{"formula": "InGaZnO4 (amorphous, low density, 4.75 g/cm³)", "case": "O atom (bonded to 3 In; 2.87 Å from the defect) at interstitial H (charge -1; as a hydroxyl; nearest metals In at 2.5 Å, Zn at 2.5 Å, In at 2.8 Å, Ga at 2.9 Å and In at 3.0 Å)", "xc": "r2SCAN", "remark": "such values missed their lab check; a learned potential made the glass; metals trap two of the electrons, and in HSE06 such forms are almost never as stable as charge +1", "¹⁷O quadrupolar coupling constant C_Q [MHz]": 5.28, "electric field gradient asymmetry parameter": 0.43}
{"formula": "amorphous indium gallium zinc oxide with an atomic ratio of In:Ga:Zn = 1:3:6", "case": "O atom (of a hydroxyl; neighbours Zn at 1.93 Å (which has 4 O), Zn at 1.98 Å (4 O); H at 0.980 Å; 0.98 Å from the defect) at interstitial H (charge -1; as a hydroxyl; nearest metals Zn at 2.4 Å, Zn at 2.5 Å, Zn at 2.6 Å, Ga at 2.6 Å and Zn at 3.0 Å)", "xc": "LAK on r2SCAN geometries", "remark": "such values missed their lab check; a learned potential made the glass; metals trap two of the electrons, and in HSE06 such forms are almost never as stable as charge +1; includes a lasting rearrangement of the glass", "¹⁷O quadrupolar coupling constant C_Q [MHz]": 5.76, "electric field gradient asymmetry parameter": 0.81}
{"formula": "amorphous Ga2O3", "case": "O atom (bonded to 4 Ga; 3.70 Å from the defect) at interstitial H (charge +1; as a hydroxyl; nearest metals Ga at 2.4 Å, Ga at 2.6 Å, Ga at 2.6 Å, Ga at 3.1 Å and Ga at 3.4 Å)", "xc": "LAK on r2SCAN geometries", "remark": "such values missed their lab check; a learned potential made the glass; includes a lasting rearrangement of the glass", "¹⁷O quadrupolar coupling constant C_Q [MHz]": -0.66}
{"formula": "amorphous indium gallium zinc oxide with an atomic ratio of In:Ga:Zn = 2:1:1", "case": "O atom (bonded to 1 In, 1 Ga and 1 Zn; 3.70 Å from the defect) at an O vacancy (charge 0; the missing O was bonded to 1 In, 1 Ga and 1 Zn; nearest metals Ga at 1.4 Å, In at 1.8 Å, Zn at 2.0 Å, In at 3.6 Å and In at 3.8 Å)", "xc": "LAK on r2SCAN geometries", "remark": "such values missed their lab check; a learned potential made the glass", "¹⁷O quadrupolar coupling constant C_Q [MHz]": 3.79}